Compound	Symmetry	Method	Result
CoHf6N4	Cmcm	DFT (r2SCAN)	magnetic moment 0.00 μB/atom
AlCa2La	#99	DFT (r2SCAN)	states at the Fermi level per eV per atom of its element (Ca 3d) 0.36; states at the Fermi level per eV per atom of its element (La 5d) 0.60; states at the Fermi level per eV per atom of its element (La 4f) 0.056; states at the Fermi level per eV per atom of its element (Al 3p) 0.25
BCa2GePd6	#166	DFT (r2SCAN)	states at the Fermi level 0.36 per eV per atom
GaGeNb	#63	DFT (r2SCAN)	resistivity times mean free path along worst axis 38.6 ×10⁻¹⁶ Ω m²